DFT results

According to HSE, a complex of a Ca substitutional on Ga and a F substitutional on N in hexagonal GaN (charge 0, spin 1/2, about C1 symmetry, nucleus: Ga with 4 N at 1.93 to 1.95 Å, 3.12 Å from the atom with the most spin) (remark: this charge is never the stable one) has a ⁶⁹Ga quadrupole coupling constant of 3.03 MHz, an asymmetry of the EFG tensor of 0.74, a net unpaired spin inside the atomic Voronoi polyhedron of 0.012 electrons, an integrated s spin density inside the atomic PAW sphere of 0.005 electrons, a N$_p$↑ − N$_p$↓ in the atom's PAW sphere of 0.005 electrons and a d-orbital spin population in the atom's PAW sphere of 0.002 electrons.
According to DD-PBE0 on HSE06 geometries, C on O's site next to Fe on Ga's site in beta-Ga2O3 in C2/m (charge +1, spin 2, on the Ga site with 6 O at a mean 2.00 Å and the O site with 3 Ga at a mean 1.87 Å, about Cs symmetry, nucleus: Ga with 4 O at 1.83 to 1.86 Å, 3.35 Å from the atom with the most spin, mean of 2 alike) (remark: may be spin-contaminated) has a ⁶⁹Ga quadrupole coupling constant of 16.9 MHz and a net unpaired spin inside the atomic Voronoi polyhedron of 0.006 electrons.